Compound  Case  Theory  Remark  Activation barrier relative to the adsorbed reactant [eV]
reaction CH* → C* + H* on Ni/Si-terminated NiSi(010) (axes b < a < c)  -  rev-vdW-DF2  this method missed its lab check  0.96
H abstraction from CH3CH2OH* to give CH3CH2O* and H* on Ru(0001) bearing 1.3 PhEt per nm²  1.59 nm² cell, PhEt: ethylbenzene  RPBE//rev-vdW-DF2  the reactant is unbound in this method, so this means little  0.88